Computed values

Crystal  Symmetry  Functional  Remark  Highest phonon wavenumber at q = 0 (without LO–TO splitting) [1/cm]
TiAl8  I4/mmm, no. 139  EAM (force field)  without LO-TO splitting  323
WMo2Se4Te2  Cm, no. 8  PET-OMat-S+D3(BJ) (machine-learned potential)  without LO-TO splitting  322
Ta2Nb2CrN5  I4mm, no. 107  DFT (PBEsol)  not the ground state; without LO-TO splitting  603
Pd7InSb2As2  C2/m, no. 12  DFT (PBEsol)  doubtful: it relaxed to a cell whose proportions differ from the given one's by over 8%; without LO-TO splitting  273
Mg4LaIr2  P42/mnm, no. 136  PET-OMat-S (machine-learned potential)  without LO-TO splitting  334
ZrMnPt2  I4/mmm, no. 139  DFT (PBEsol)  without LO-TO splitting  235
NaSO2Br  P21/m  DFT (r2SCAN)  doubtful: it relaxed to a cell whose proportions differ from the given one's by over 8%; without LO-TO splitting  1217
BaPt2In  P63/mmc, no. 194  MACE-MPA-0 (machine-learned potential)  without LO-TO splitting  172
SrSiAs2O8  C2/m, no. 12  SevenNet-l3i5+D3(BJ) (machine-learned potential)  without LO-TO splitting  914
Ir5CoAl4  P4/mmm, no. 123  DFT (PBEsol)  without LO-TO splitting  441
HfSiC2  Pmc21  PET-OMat-S (machine-learned potential)  without LO-TO splitting  833
V4GeSiN2  P-6m2  DFT (PBEsol)  without LO-TO splitting  617
RhCo  P4/mmm  DFT (PBEsol)  without LO-TO splitting  240
Rh2Pt  I4/mmm  DFT (PBEsol)  without LO-TO splitting  231
Ca4ZnAl  P4/mmm, no. 123  DFT (PBEsol)  without LO-TO splitting  220
RhNi3Se8  P-3m1, no. 164  rVV10  without LO-TO splitting  250
Te2As2S  R-3m, no. 166  rVV10  without LO-TO splitting  213
Mg2Si3O8  C2/m, no. 12  SevenNet-l3i5 (machine-learned potential)  without LO-TO splitting  801
VIrCoAl  F-43m  SevenNet-0 (machine-learned potential)  without LO-TO splitting  258
ordered K0.2Na0.8I  I4/mmm, no. 139  DFT (PBEsol)  without LO-TO splitting  157
K2HOCl  P21/m  DFT (PBEsol)  without LO-TO splitting  3647
Pt7Pd2  P-31m, no. 162  EAM (force field)  without LO-TO splitting  185
ZrPtPd2  Cmcm  EAM (force field)  without LO-TO splitting  205
V2MoCr  P4/mmm  SevenNet-0 (machine-learned potential)  without LO-TO splitting  235
SrThCl6  R-3, no. 148  DFT (PBEsol)  without LO-TO splitting  303
TiCo6Al5  Cmmm, no. 65  DFT (PBEsol)  without LO-TO splitting  402
FeIr3Zn2  Cmmm, no. 65  DFT (r2SCAN)  without LO-TO splitting  268
YRuSb2  P4/nmm  DFT (PBEsol)  without LO-TO splitting  239
HfTi2Se6  P-31m, no. 162  rVV10  without LO-TO splitting  257
Sc2Ru3Al  Cmmm, no. 65  PET-MAD-S 1.6 (machine-learned potential)  without LO-TO splitting  310
CaHfIr  P4/nmm, no. 129  DFT (PBEsol)  without LO-TO splitting  189
Hf4GeC2P  P-6m2, no. 187  PET-OMat-S (machine-learned potential)  without LO-TO splitting  539